According to HSE06, LiFeV(P₂O₇)₂ (#1) has a calculated electronic band gap of 3.0 eV.
At the HSE06 level, C2H4O (P21/c) shows a calculated electronic band gap of 7.4 eV.
At the HSE06 level, Na₄ThS₄ (#12) shows a calculated electronic band gap of 3.5 eV.
At the HSE06 level, CuInUTe₃ (#63) shows a calculated electronic band gap of 0.6 eV.